Computed values

| crystal | case | method | remark | result |
|---|---|---|---|---|
| Si(100)-(2×1), with one F on each dimer atom | one impact of a neutral 50 eV Ar atom, incident along the normal, aimed at a point 0.1 Å from the highest Si atom, on a line that passes 0.59 Å from F 1.5 Å above the top and 0.10 Å from Si at the top, slab at 0 K | r2SCAN molecular dynamics | one trajectory, not a mean | maximum depth d_max of Ar below the topmost host atom (negative above it) -0.34 Å; minimum projectile–F distance along the trajectory 1.38 Å; minimum projectile–Si distance along the trajectory 1.86 Å; max. recoil KE of any Si slab atom 14.98 eV; max. recoil KE of any F slab atom 27.67 eV |
| molybdenum (110) with 0.5 monolayer of adsorbed oxygen in threefold hollow sites, forming a (2×1) superstructure | one impact of a neutral 15 eV Ar atom, incident along the normal, aimed at a point 0.1 Å from the highest Mo atom, on a line that passes 1.77 Å from O 1.1 Å above the top and 1.78 Å from O 1.1 Å above the top, slab at 0 K | r2SCAN molecular dynamics | one trajectory, not a mean | maximum depth d_max of Ar below the topmost host atom (negative above it) -1.61 Å; minimum projectile–Mo distance along the trajectory 1.74 Å; minimum projectile–O distance along the trajectory 2.13 Å; max. recoil KE of any Mo slab atom 5.55 eV; max. recoil KE of any O slab atom 1.14 eV |